Computed values

Task: estimate the DFT (r2SCAN) result for orthorhombic AuAgCa2 [Amm2].
Answer: electric field gradient (EFG) V_zz at silver nuclei 5.72 ×10²¹ V/m² and η of the EFG at Ag 0.84

Task: estimate the r2SCAN+rVV10 result for YSbTe [I4/mmm].
Answer: mean atoms-in-molecules (AIM) basin volume for Y 16.3 Å3, mean atoms-in-molecules (AIM) basin volume for Sb 30.5 Å3 and mean atoms-in-molecules (AIM) basin volume for Te 37.4 Å3

Q: What does DFT (r2SCAN) give for monoclinic Zr2AgTeO8 [C2/m]?
A: The bulk elastic modulus is 190 GPa.

Task: estimate the DFT (r2SCAN) result for MnNiRuAl [F-43m].
Answer: saturation magnetisation μ_0M_s 0.93 T and spin polarization at the Fermi level 63 %

Q: What does DFT (r2SCAN) give for rhombohedral IrMn3Ta2 [R-3m]?
A: The bulk elastic modulus is 177 GPa.

Task: estimate the DFT (r2SCAN) result for Co5Zn4 [I4/mmm].
Answer: ρ 8.53 g/cm3

Task: estimate the DFT (r2SCAN) result for orthorhombic Ga2PdSc [Cmcm].
Answer: mean Bader effective charge Q_B of Sc 1.58 e, mean Bader effective charge Q_B of Pd -1.24 e and mean Bader effective charge Q_B of Ga -0.17 e

Q: What does DFT (r2SCAN) give for Au2In2Ga [P21/m]?
A: The R at λ = 450 nm is 75 %, the R at λ = 550 nm is 71 %, the R at λ = 633 nm is 70 % and the R at λ = 650 nm is 71 %.

Task: estimate the hybrid DFT (HSE06) result for AlSiO3(OH) [P21/c].
Answer: computed smallest valence-to-conduction band separation at the same k-point 8.02 eV and computed fundamental gap including spin–orbit effects 8.02 eV

Task: estimate the DFT (r2SCAN) result for cubic BiPtDy [F-43m].
Answer: absorptance averaged over the solar spectrum in the opaque limit 54 %, visible transmittance T_vis at a film thickness of 10 nm 19 % and avg. Im ε_inter for λ from 800 to 2500 nm 11

Q: What does DFT (r2SCAN) give for hexagonal NiYAs [P-6m2]?
A: The real part ε_1 of the complex permittivity for 633 nm light is -2.5 and the imaginary dielectric function ε_2(633 nm) is 13.

Q: What does r2SCAN+rVV10 give for monoclinic SrBa2As2 [P21/c]?
A: The mean atoms-in-molecules (AIM) basin volume for Ba is 32.2 Å3, the mean atoms-in-molecules (AIM) basin volume for Sr is 21.6 Å3 and the mean atoms-in-molecules (AIM) basin volume for As is 50.0 Å3.

Task: estimate the DFT (r2SCAN) result for orthorhombic InAu6Pt [Amm2].
Answer: mean Bader effective charge Q_B of Pt -0.32 e, mean Bader effective charge Q_B of Au -0.11 e and mean Bader effective charge Q_B of In 0.99 e

Task: estimate the DFT (r2SCAN) result for CaPdGa [Pbcm].
Answer: electric field gradient (EFG) V_zz at calcium nuclei -2.15 ×10²¹ V/m², η of the EFG at Ca 0.57, magnitude of the Ca quadrupole coupling constant 2.12 MHz, highest Ca NQR frequency 0.439 MHz, electric field gradient (EFG) V_zz at palladium nuclei 9.34 ×10²¹ V/m² and η of the EFG at Pd 0.23

Task: estimate the DFT (r2SCAN) result for orthorhombic Mo2VB4 [Immm].
Answer: optical absorption per unit volume of a small spherical particle in water between 400 and 700 nm 17 μm²/μm³ and optical absorption per unit volume of a small spherical particle in water between 700 and 1350 nm 3.7 μm²/μm³

Task: estimate the DFT (r2SCAN) result for V4Mn2Fe3 [P-3m1].
Answer: mean atoms-in-molecules (AIM) basin volume for V 11.1 Å3, mean atoms-in-molecules (AIM) basin volume for Mn 14.2 Å3 and mean atoms-in-molecules (AIM) basin volume for Fe 14.3 Å3

Q: What does DFT (r2SCAN) give for monoclinic Pu2CrLi3S6 [C2/m]?
A: The centre of gravity of the occupied S 3p states with respect to the top of the valence band is -3.14 eV.

Task: estimate the r2SCAN+rVV10 result for monoclinic Sr5P8 [C2/m].
Answer: bulk elastic modulus 51 GPa

Q: What does r2SCAN+U give for CsBe2UF8 [R32]?
A: The electron DOS effective mass is 1.1 m_e, the effective density of states at the conduction band edge at room temperature is 2.8e+19 per cm³, the spacing of the two lowest conduction bands in the spin channel of the CBM is 0.69 eV, the exchange splitting between the conduction band minima of the two spin channels is 0.13 eV, the valence band DOS mass is 47 m_e and the 300 K effective density of valence-band states N_V is 8.2e+21 per cm³.

Q: What does DFT (r2SCAN) give for Ba6IrPtAg2 [R3]?
A: The ω_p is 2.05 eV, the root mean square (RMS) electron velocity on the Fermi surface is 2.96 ×10⁵ m/s, the product of electrical resistivity ρ and carrier mean free path λ is 37.8 ×10⁻¹⁶ Ω m², the ω_p,min is 2.03 eV, the Drude plasma energy (maximum over directions) is 2.10 eV and the ρλ along the most favorable axis is 36.6 ×10⁻¹⁶ Ω m².

Q: What does DFT (r2SCAN) give for orthorhombic GaLa2Ca [Cmcm]?
A: The interstitial electron count per f.u. is 0.20.

Q: What does DFT (r2SCAN) give for hexagonal Rh6HfAs4 [P-6m2]?
A: The modulus of rigidity is 51.5 GPa, the Young's modulus is 142 GPa, the Poisson ratio is 0.38, the ρ is 10.8 g/cm3, the bulk modulus under hydrostatic loading is 197 GPa and the A_U is 0.19.

Q: What does DFT (r2SCAN) give for tetragonal MgCuRb2F6 [P4/mmm]?
A: The average volume per atom is 13.5 Å³/atom.

Task: estimate the DFT (r2SCAN) result for monoclinic NbSrCsO4 [P21/m].
Answer: mean Bader effective charge Q_B of Cs 0.88 e, mean Bader effective charge Q_B of Sr 1.63 e, mean Bader effective charge Q_B of Nb 2.60 e and mean Bader effective charge Q_B of O -1.28 e